{"formula": "Co4RuAl3", "sg": "No. 99", "xc": "PET-OMat-S (machine-learned potential)", "second-order elastic constant C44 [GPa]": 117.0, "Poisson's ratio νH in the Hill approximation": 0.317}
{"formula": "MgCdZn4S6", "sg": "No. 156", "xc": "PET-OMAD-S (machine-learned potential)", "second-order elastic constant C44 [GPa]": 20.90, "Poisson's ratio νH in the Hill approximation": 0.333, "polycrystalline P-wave velocity [km/s]": 5.104, "polycrystalline transverse sound velocity [km/s]": 2.556, "θD from the mean sound velocity [K]": 311.1}
{"formula": "Cs2RhCl4IBr", "sg": "No. 107", "xc": "MACE-MPA-0 (machine-learned potential)", "remark": "doubtful: it relaxed to a cell whose proportions differ from the given one's by over 8%", "second-order elastic constant C44 [GPa]": 5.02, "Poisson's ratio νH in the Hill approximation": 0.287, "polycrystalline P-wave velocity [km/s]": 2.021, "polycrystalline transverse sound velocity [km/s]": 1.104, "θD from the mean sound velocity [K]": 111.0}
{"formula": "AcRuCoO6", "sg": "No. 149", "xc": "PET-OMat-S (machine-learned potential)", "second-order elastic constant C44 [GPa]": 43.03, "Poisson's ratio νH in the Hill approximation": 0.355, "polycrystalline P-wave velocity [km/s]": 5.224, "polycrystalline transverse sound velocity [km/s]": 2.477, "θD from the mean sound velocity [K]": 349.4}
{"formula": "Ag8Ge", "sg": "I4/mmm", "xc": "GFN1-xTB (tight binding)", "second-order elastic constant C44 [GPa]": 29.24, "Poisson's ratio νH in the Hill approximation": 0.426, "polycrystalline P-wave velocity [km/s]": 3.749, "polycrystalline transverse sound velocity [km/s]": 1.343, "θD from the mean sound velocity [K]": 171.4}
{"formula": "Pt2Tl3", "sg": "No. 164", "xc": "PET-OMat-S (machine-learned potential)", "second-order elastic constant C44 [GPa]": 22.97, "Poisson's ratio νH in the Hill approximation": 0.392, "polycrystalline P-wave velocity [km/s]": 2.652, "polycrystalline transverse sound velocity [km/s]": 1.116, "θD from the mean sound velocity [K]": 132.2}
{"formula": "Ni4Cu5", "sg": "I4/mmm", "xc": "MACE-MPA-0 (machine-learned potential)", "second-order elastic constant C44 [GPa]": 104.7, "Poisson's ratio νH in the Hill approximation": 0.316, "polycrystalline P-wave velocity [km/s]": 5.156, "polycrystalline transverse sound velocity [km/s]": 2.674, "θD from the mean sound velocity [K]": 394.8}
{"formula": "In6N2P3As", "sg": "P3m1", "xc": "GGA-PBEsol", "second-order elastic constant C44 [GPa]": 25.42, "Poisson's ratio νH in the Hill approximation": 0.326, "Vickers hardness (empirical model) [GPa]": 4.323, "polycrystalline P-wave velocity [km/s]": 4.498, "polycrystalline transverse sound velocity [km/s]": 2.284, "θD from the mean sound velocity [K]": 270.7}